Within r²SCAN+SOC, a substitutional Pt impurity at the Ag site (site 3 of 4) in Ag9Al2Zn (space group #123) (1 of 18 replaced) is found to have a N(E) within ~0.4 eV of EF of 0.294 states/eV per atom.

Within r²SCAN+SOC, AuCaZn2 (space group #63) is found to have a volume of 19 Å³/atom.